Computed values

With PET-MAD-S 1.6 (machine-learned potential), we obtain for a neutral vacancy on the La sublattice (18-fold site) in BLaNi3Pd in #191 (36-atom cell, from the pure elements) an E_f of 2.96 eV.